compound & symmetry & system & theory & result \\
\hline
Zr2AgAl & P4/mmm & neutral Al vacancy, 32-atom cell & DFT (r2SCAN) & density of states within about 0.4 eV of the Fermi level 0.778 states/eV per atom \\
N₂ScZr & R3̄m & C at the N position, 1 of 14 replaced & vdW-DF3-opt1 & density of states within about 0.4 eV of the Fermi level 0.228 states/eV per atom \\
Al₂AuZr₂ & P4/mbm & Pd at the Au position, 1 of 8 replaced & AM05 & density of states within about 0.4 eV of the Fermi level 0.453 states/eV per atom \\
Pt₃S₃Se₇V₂ & Cm & - & rVV10 & density of states within about 0.4 eV of the Fermi level 0.443 states/eV per atom; spin polarisation near the Fermi level 46.90 %; largest spin moment on one atom 1.058 μB \\
L12 InPt₃ & - & Rh at the In position, 1 of 8 replaced & DFT (r2SCAN) & density of states within about 0.4 eV of the Fermi level 0.834 states/eV per atom \\
ScHfPt4Si2 & Amm2 & Ge substituting for Si (next to 3 Hf and 6 Pt), 25% Ge & DFT (r2SCAN) & density of states within about 0.4 eV of the Fermi level 0.315 states/eV per atom \\
Mg5Y6Bi & Immm & - & HSE03 & density of states within about 0.4 eV of the Fermi level 0.678 states/eV per atom \\
In₃O₄ & I4₁/amd & Sn at the In position (4-fold site), 1 of 12 replaced & BEEF-vdW & density of states within about 0.4 eV of the Fermi level 0.128 states/eV per atom \\